formula	method	result
a Σ11(332) grain boundary in Mo with O in hole 1 and O in hole 2 and S for its tight atom	PET-MAD (a learned potential)	segregation energy per defect -2.17 eV; excess volume 1.19 Å
Ir Σ3(111) with substitutional B at the expanded GB site	PET-MAD (a learned potential)	segregation energy per defect -1.05 eV; boundary energy -2.57 J/m²; excess volume 1.01 Å
B hopping along Si⁰-Si³⁺-S(for O) at a Si(110)/SiO2 interface, model E (entry 1: Si-Si 2.34 Å, Si-O-Si 115°) at -3.0% strain with charge +1	HSE06	energy change in the hop -0.283 eV; migration barrier 0.687 eV
Si₀.₅Ge₀.₅ contacted by an amorphous Ti₀.₃₃(Si,Ge)0.67 film incorporating phosphorus on silicon site 6 (adjacent to 6 Ti, 1 Ge and 1 Si, sample 2)	PET-MAD (a learned potential, unrelaxed)	segregation energy from the bulk -0.781 eV